Calculated properties

rock-salt titanium nitride (Fm3̄m, cubic), Re incorporated on the Ti sublattice by DFT-PBEsol (remark: not checked against measurements) → lowest principal value of the elastic dipole (positive if it expands the crystal) 1.0 eV, middle principal value of the elastic dipole (positive if it expands the crystal) 1.3 eV, highest principal value of the elastic dipole (positive if it expands the crystal) 1.3 eV
4H-SiC (P63mc), interstitial C next to interstitial H, in its lowest form at each charge by DD-r²SCAN (remark: not checked against measurements) → lowest principal value of the elastic dipole (positive if it expands the crystal) (charge 0) 13.1 eV, middle principal value of the elastic dipole (positive if it expands the crystal) (charge 0) 14.8 eV, highest principal value of the elastic dipole (positive if it expands the crystal) (charge 0) 36.1 eV
ordered Hf₀.₅Zr₀.₅O₂ (Pc, monoclinic), N incorporated on the O sublattice, atomically ordered alloy, global-minimum geometry for each charge state q by DD-r²SCAN (remark: the supercell may bias an open shell's anisotropy; not checked against measurements) → lowest principal value of the elastic dipole (positive if it expands the crystal) (charge +2, Fermi level at the valence band top) 4.2 eV, middle principal value of the elastic dipole (positive if it expands the crystal) (charge +2, Fermi level at the valence band top) 7.4 eV, highest principal value of the elastic dipole (positive if it expands the crystal) (charge +2, Fermi level at the valence band top) 14.4 eV
beta-Ga2O3 (C2/m), C on O's site next to interstitial Li, in its lowest form at each charge by hybrid DFT (HSE06) (remark: not checked against measurements) → lowest principal value of the elastic dipole (positive if it expands the crystal) (charge -1, Fermi level at the valence band top) 12.1 eV, middle principal value of the elastic dipole (positive if it expands the crystal) (charge -1, Fermi level at the valence band top) 12.6 eV, highest principal value of the elastic dipole (positive if it expands the crystal) (charge -1, Fermi level at the valence band top) 22.1 eV